Simulation summary

Task: estimate the r2SCAN+rVV10 result for the band of the bend of OH bonded to Si (mixed with the Si-O stretch of OH bonded to Si; motion of the slab's own bonds; the higher in wavenumber of 2 such; 3 modes per cell) at the reacting site before the step O-SiMe3* + Si2Cl6 → O-Si(SiCl3)Cl2* + SiMe3Cl (earlier: SiMe3(NMe2) binds at O-H and loses NMe2 as HNMe2; SiCl3 = trichlorosilyl) on α-cristobalite SiO2(101) with 4.9 single silanols per nm² (1.6 nm² cell).
Answer: share of the named motion in the band 53 %